Calculated properties

rev-vdW-DF2 run on TiCuAl2 (P1), neutral Cu-on-Al antisite (next to 9 Al and 3 Cu), 36-atom cell, from the pure elements (remark: doubtful: it includes the strain energy of another functional's geometry) finished: defect formation energy = 0.2 eV